First-principles data

We ran DFT (r2SCAN) on HgCd3Se4 (P-43m) and found that its 1D RMS atomic displacement (Se, 0 K) is 4.6 pm, its 1D RMS atomic displacement (Se, 300 K) is 13.1 pm, its 1D RMS atomic displacement (Cd, 0 K) is 4.8 pm, its 1D RMS atomic displacement (Cd, 300 K) is 15.0 pm, its 1D RMS atomic displacement (Hg, 0 K) is 4.8 pm and its 1D RMS atomic displacement (Hg, 300 K) is 18.2 pm.